Computed values

r2SCAN+rVV10 gives the reaction O-H* + O-La(C5H5)2* → (O)2La(C5H5)* + CpH (later ligand exchange; following O-H* + LaCp3 → O-La(C5H5)2* + CpH; the grafted La is bonded to one O and two OH of the surface) on hydroxylated hexagonal-phase La₂O₃ (0001) (OH coverage = 10.0 nm⁻²) (A = 1.20 nm² per surface cell) (remark: not checked against measurements) a reaction energy (to the separated products) of 1.81 eV, a reaction energy (to the separated products, at the best site found) of 1.75 eV, a reaction energy (to the adsorbed products, before desorption) of 1.05 eV and a desorption energy of the gaseous product of 0.76 eV.
r2SCAN+rVV10//rev-vdW-DF2 predicts that the reaction RuO(cymene)* → Ru(cymene)* + O* on Ru(10-11) (cymene: p-cymene) (remark: this method puts whole depositions too far uphill; an adsorbate's ring lies on the surface, and has nearly left its metal) has a reaction energy (each species adsorbed separately) of -0.25 eV.